the RPA on formation and cohesion (on r2SCAN's orbitals) gives Tl2SnF6 [P-3m1] a RPA atomization energy per atom of 3.73 eV/atom.

the RPA on formation and cohesion (on r2SCAN's orbitals) gives Ti3InC2 [P63/mmc] a RPA atomization energy per atom of 5.89 eV/atom.

the RPA on formation and cohesion (on r2SCAN's orbitals) gives the Ba-Zn compound Ba₄Zn [I4/mmm] a RPA atomization energy per atom of 1.71 eV/atom and a RPA energy of formation ΔEf of -0.055 eV/atom.

the RPA on formation and cohesion (on r2SCAN's orbitals) gives Fe2Co3 [I4/mmm] a RPA atomization energy per atom of 4.31 eV/atom.

the RPA on formation and cohesion (on r2SCAN's orbitals) gives Mg₆SeS₅ [C2/m] a RPA atomization energy per atom of 3.73 eV/atom and a RPA energy of formation ΔEf of -1.71 eV/atom.

the RPA on formation and cohesion (on r2SCAN's orbitals) gives LiSiB [F4̄3m] a RPA atomization energy per atom of 4.01 eV/atom and a RPA energy of formation ΔEf of -0.18 eV/atom.

the RPA on formation and cohesion (on r2SCAN's orbitals) predicts that SbSiTe3 [R-3] has a RPA atomization energy per atom of 2.90 eV/atom and a RPA energy of formation ΔEf of -0.13 eV/atom.

the RPA on formation and cohesion (on r2SCAN's orbitals) predicts that the Hg-Cd compound HgCd₂ [I4/mmm] has a RPA atomization energy per atom of 0.82 eV/atom and a RPA energy of formation ΔEf of -0.01 eV/atom.